Computed values

Crystal  Symmetry  Case  Theory  Remark  Result
InAlP₂  P4̄m2  Fe_In defect  r2SCAN with HSE06 band edges  this method missed its lab check  most positive stable charge 0.00 e; lowest thermodynamically stable charge state -1 e
hydroxylated rutile SnO2(110), with 4.7 terminal OH and 4.7 bridging OH per nm²  -  ordered monolayer of the aminosilane C10H17NSi (O-H* + R-SiMe2(NMe2) → O-SiMe2R* + HNMe2, R = phenyl)  r2SCAN+rVV10 on rev-vdW-DF2 geometries  not checked against measurements; sensitive to the slab's thickness; a small difference, which magnifies errors  incremental reaction energy per added molecule (2.33 → 3.11 nm⁻², negative if exothermic) 1.2 eV